surface reaction SiHCl_ads → SiH_ads + Cl_ads on single-crystal Rh(100); harmonic transition-state theory on rev-vdW-DF2 (remark: this method missed its lab check on barriers; the saddle is mainly another motion than the bond's breaking); log10 of the forward rate constant in s⁻¹ (200 °C) 12.1; log10 of the forward rate constant in s⁻¹ (300 °C) 12.1; log10 of the forward rate constant in s⁻¹ (400 °C) 12.1; log10 of the backward rate constant in s⁻¹ (300 °C, per site at unit coverages) 1.5
reaction Hf(N(CH3)2)2(NH3)(Cp)* → Hf(N(CH3)2)2(Cp)* + NH3* on Hf/N-terminated HfN(100); harmonic transition-state theory on r2SCAN+rVV10//rev-vdW-DF2 (remark: the same calculation in rev-vdW-DF2 missed its lab check on barriers); log10 of the forward rate constant in s⁻¹ (200 °C) 10.9; log10 of the forward rate constant in s⁻¹ (300 °C) 11.6; log10 of the forward rate constant in s⁻¹ (400 °C) 12.0; log10 of the backward rate constant in s⁻¹ (300 °C, per site at unit coverages) 3.4
the reaction H2O2* → OOH* + H* on Ir(111) precovered with 2.9 PF3 per nm², 1.03 nm² cell; harmonic transition-state theory on r2SCAN+rVV10//rev-vdW-DF2 (remark: the same calculation in rev-vdW-DF2 missed its lab check on clean surfaces' barriers; may be too fast, as any rise to the separated fragments isn't counted; a reactant or product has no intact minimum; further bonds break past the saddle); log10 of the forward rate constant in s⁻¹ (200 °C) 7.2; log10 of the forward rate constant in s⁻¹ (300 °C) 8.1; log10 of the forward rate constant in s⁻¹ (400 °C) 8.8
Ta(CH3)3Cl2(a) → Ta(CH3)2Cl2(a) + CH3(a) on Si-terminated TaSi2(10-12) with 3.9 adsorbed N(CH3)2 per nm², 1.53 nm² surface supercell; harmonic transition-state theory on RPBE//rev-vdW-DF2 (remark: the layer rearranges into a higher form than its reference, and a lower one may exist; getting through the layer probably has a higher barrier; may be too fast, as any rise to the separated fragments isn't counted; the reactant is unbound in this method, so this means little); log10 of the forward rate constant in s⁻¹ (200 °C) -42.0; log10 of the forward rate constant in s⁻¹ (300 °C) -33.3; log10 of the forward rate constant in s⁻¹ (400 °C) -27.2
reaction CH3CH2OH* → CH3CH2O* + H* on Ru(0001) precovered with 1.3 hfac per nm², 1.59 nm² cell, hfac: hexafluoroacetylacetonate; harmonic transition-state theory on rev-vdW-DF2 (remark: this method missed its lab check on clean surfaces' barriers; the barrier may be too high, as the path starts above the reactants' lowest state); log10 of the forward rate constant in s⁻¹ (200 °C) 3.0; log10 of the forward rate constant in s⁻¹ (300 °C) 4.8; log10 of the forward rate constant in s⁻¹ (400 °C) 6.1; log10 of the backward rate constant in s⁻¹ (300 °C, per site at unit coverages) -0.3
the reaction SiHBr3* → SiHBr2* + Br* on Si/Ti-terminated C54-TiSi2(131) (axes a < b < c); harmonic transition-state theory on rev-vdW-DF2 (remark: this method missed its lab check on barriers; it probably has a faster way to split; further bonds break past the saddle); log10 of the forward rate constant in s⁻¹ (200 °C) 12.8; log10 of the forward rate constant in s⁻¹ (300 °C) 12.8; log10 of the forward rate constant in s⁻¹ (400 °C) 12.9; log10 of the backward rate constant in s⁻¹ (300 °C, per site at unit coverages) -7.8; log10 of the reaction probability per collision from the gas (300 °C) 0.0
reaction Ni(CH2CHCH2)(Cp)* → Ni(cyclo[CCHCHCHCH])(CH2CHCH2)* + H* on Ni/Si-terminated NiSi(010) (axes b < a < c); harmonic transition-state theory on RPBE//rev-vdW-DF2 (remark: the barrier may be far too high, as the path may not begin at the reactant's lowest pose); log10 of the forward rate constant in s⁻¹ (200 °C) 5.1; log10 of the forward rate constant in s⁻¹ (300 °C) 6.6; log10 of the forward rate constant in s⁻¹ (400 °C) 7.6; log10 of the reaction probability per collision from the gas (300 °C) -7.3
reaction Cu(Cp)* → Cu(cyclo[CCHCHCHCH])* + H* on Al/Cu-terminated η2-CuAl(001) (axes b < c < a); harmonic transition-state theory on rev-vdW-DF2 (remark: this method missed its lab check on barriers); log10 of the forward rate constant in s⁻¹ (200 °C) -0.2; log10 of the forward rate constant in s⁻¹ (300 °C) 1.9; log10 of the forward rate constant in s⁻¹ (400 °C) 3.5; log10 of the backward rate constant in s⁻¹ (300 °C, per site at unit coverages) 3.2